| formula | case | method | remark | absolute IR intensity A per cell (E-field perpendicular to the surface) [km/mol] |
|---|---|---|---|---|
| α-cristobalite SiO2(101) surface with 4.9 single silanol groups per nm² | band of the symmetric C-H stretch of CH3 bonded to C (mixed with the antisymmetric C-H stretch of CH2 bonded to C and N; 3 modes per cell) at the reacting site after the step O-H* + Hf(NEtMe)4 → O-Hf(NEtMe)3* + HNEtMe, supercell cross-section 1.6 nm² | rev-vdW-DF2 | not checked against measurements; the product may have lower forms | 3.2 |
| Si (001) (2×1 phase, H-capped elsewhere) | band of the rock of SiH3 bonded to Ge (2 modes per cell) at the reacting site after the step SiH3Cl(g) → SiH3* + Cl* (at the two atoms of one dimer (bare Ge and bare Ge)), supercell cross-section 2.4 nm² | DFT (PBEsol) | not checked against measurements; the product may have lower forms | 0.8 |